Computed values

r2SCAN-D4//ωB97X-D3(BJ) predicts that gaseous InCp (name: (cyclopentadienyl)indium) (remark: not checked against measurements) has an IE_v of 8.40 eV and an adiabatic ionization energy of 7.81 eV.

r2SCAN+rVV10 gives the (101) facet of monoclinic HfO2 (space group P21/c) (with water at a chemical potential of -1.5 eV from a free molecule's energy at 0 K, lowest termination found) (remark: this method missed its lab check) a surface energy of 1.65 J/m².

scalar-relativistic ωB97M-V predicts that a pair of neutral Mn and Rb atoms in vacuum (lowest-lying state found, measured from the free-atom dissociation limit) (remark: not checked against measurements) has a pair potential V(r) at r = 2 Å of 3.510 eV, a pair potential V(r) at r = 2.2 Å of 2.223 eV, a pair potential V(r) at r = 2.4 Å of 1.491 eV, a pair potential V(r) at r = 2.6 Å of 1.050 eV, a pair potential V(r) at r = 2.8 Å of 0.794 eV and a pair potential V(r) at r = 3 Å of 0.421 eV.

PBE0-D3(BJ)/SMD//B3LYP-D4 predicts that Hf–N bond breaking by HF2⁻(aq) in the Hf(OH)3-NH2 cluster model of an oxidized Hf nitride surface (microsolvated by 3 extra waters, 1 mol/L etchant, metal binds the entering ligand first) (remark: this method missed its lab check; the change with temperature is unreliable; the metal has fewer neighbors than in many solids, so may react far more easily than its film; the metal may hold too few waters; ωB97M-V's barriers on metals are below measured ones) has a decadic logarithm of the Eyring–Polanyi rate per bond in s⁻¹ at 80 °C with etchant at 1 mol dm⁻³ of 5.3.

PBEsol ΔSCF on r2SCAN+rVV10 geometries predicts that a Cl atom (in CH3AlCl; bonded to Al, and to Rh of the surface) of reacted AlMe2Cl (split into CH3AlCl (on Rh) and CH3 (on Rh)) on bare Rh(111) (coverage 1.01 per nm²) (remark: its lab check passed, but had no case like this; other products may be lower) has an EB(Cl 2p3/2) (EF = 0, calibrated to one experimental line) of 198.52 eV.

r2SCAN+rVV10 gives the reaction Al* + CH3SH(g) → Al(SCH3)* + H* (on O) at a top Al atom (originally bonded to 3 O) on clean α-Al2O3(0001) (in-plane supercell area: 1.37 nm2) (remark: not checked against measurements) a ligand-uptake reaction energy of -1.55 eV.

LAK predicts that body-centered tetragonal In (DFT-r2SCAN optimised crystal structure) has a Fermi velocity averaged over the Fermi surface of 17.5 ×10⁵ m/s.

rev-vdW-DF2 gives beta-Nb3Br8 (remark: open d shells are described poorly without a U) a shortest Br-Nb interatomic distance of 2.572 Å and a shortest Nb-Nb interatomic distance of 2.870 Å.